Crystal; Space group; Functional; Efficiency-bandwidth product [GHz]; QE at 193 nm [%]
wollastonite (CaSiO3); P-1; a photodiode's simulation (drift-diffusion, with HSE06's gap and AMSET on r2SCAN's bands); 0.00; 0.00